DFT results

rhombohedral Bi2Sn3P6 (R3m)
functional: DFT (PBEsol)
volume: 21.8 Å³/atom

In3GaSe3S (R3m), at 1 GPa
functional: rVV10
volume: 27.7 Å³/atom

Sc2PbTiO6 (R3), +1.2% biaxial strain in the (0001) plane
functional: r²SCAN+rVV10
volume: 12.5 Å³/atom

hexagonal BaCdOPo (P63mc), +2.25% isotropic strain within the (10-10) plane
functional: DFT (PBEsol)
volume: 29.3 Å³/atom